Ni(acac)2 adsorbed on Al/Ni-terminated NiAl(110) precovered with 4.9 C2H5 per nm² (1.64 nm² cell, acac: acetylacetonate) was studied in rev-vdW-DF2, where its maximum C-C bond length within the adsorbate equals 1.51 angstrom, its Ni-O bond length of the adsorbed species equals 1.84 angstrom and its C-O bond length of the adsorbed species equals 1.28 angstrom.